molybdenum monophosphide (P6̄m2, hexagonal), Rh diffusion by exchange with a vacancy, on the Mo sublattice, in a pair with one Mo vacancy by r2SCAN (remark: this method missed its lab check) -> activation energy of diffusion at a fixed vacancy concentration 3.57 eV
tantalum(III) nitride (P6̄2m, hexagonal), Ag diffusion by exchange with a vacancy, on the Ta sublattice, in a pair with one Ta vacancy by PBEsol on r2SCAN geometries (remark: the same calculation in r2SCAN missed its lab check; may not be converged with the cell's size) -> activation energy of diffusion at a fixed vacancy concentration 4.18 eV
trinickel silicide (Pm3̄m, cubic), Zr diffusion by exchange with a vacancy, on the Ni sublattice, in a pair with one Ni vacancy by PBEsol on r2SCAN geometries (remark: the same calculation in r2SCAN missed its lab check) -> activation energy of diffusion at a fixed vacancy concentration 0.67 eV
titanium disilicide (Fddd, orthorhombic), Be diffusion by exchange with a vacancy, substituting for Si, as a complex with a vacant Si site, axes ordered a < b < c by optB86b-vdW on r2SCAN geometries (remark: the same calculation in r2SCAN missed its lab check) -> activation energy of diffusion at a fixed vacancy concentration 0.64 eV
niobium diboride (P6/mmm, hexagonal), Si diffusion by exchange with a vacancy, on the Nb sublattice, in a pair with one Nb vacancy by RPBE on r2SCAN geometries (remark: the same calculation in r2SCAN missed its lab check; a structure wasn't relaxed in its final electronic state; an upper bound) -> activation energy of diffusion at a fixed vacancy concentration 3.52 eV
NiSi (Pnma), La migration by the vacancy mechanism, on Si's site, paired with a vacancy of Si, axes b < a < c by PBEsol on r2SCAN geometries (remark: the same calculation in r2SCAN missed its lab check; may not be converged with the cell's size; an upper bound) -> activation energy of diffusion at a fixed vacancy concentration -0.42 eV
ScAl (Pm3̄m, cubic), Ag diffusion by exchange with a vacancy, on the Al sublattice, in a pair with one Al vacancy by PBEsol on r2SCAN geometries (remark: the same calculation in r2SCAN missed its lab check; the whole cell distorts, so it may depend on the cell's size; an upper bound) -> activation energy of diffusion at a fixed vacancy concentration 2.56 eV
rhodium monosilicide (Pnma, orthorhombic), Ga diffusion by exchange with a vacancy, Si sublattice, paired with V_Si, lattice parameters b < a < c by RPBE on r2SCAN geometries (remark: the same calculation in r2SCAN missed its lab check) -> activation energy of diffusion at a fixed vacancy concentration 0.76 eV
Ni₂Al₃ (P3̄m1, trigonal), Ru diffusion by exchange with a vacancy, on the Al sublattice, in a pair with one Al vacancy by optB86b-vdW on r2SCAN geometries (remark: the same calculation in r2SCAN missed its lab check) -> activation energy of diffusion at a fixed vacancy concentration 0.96 eV
Ta₂AlC (P6₃/mmc, hexagonal), Cd diffusion by exchange with a vacancy, on the Al sublattice, in a pair with one Al vacancy by r2SCAN (remark: this method missed its lab check) -> activation energy of diffusion at a fixed vacancy concentration 0.73 eV
niobium disilicide (P6₂22, hexagonal), Sc diffusion by exchange with a vacancy, on the Nb sublattice, in a pair with one Nb vacancy by r2SCAN (remark: this method missed its lab check; an upper bound) -> activation energy of diffusion at a fixed vacancy concentration 4.61 eV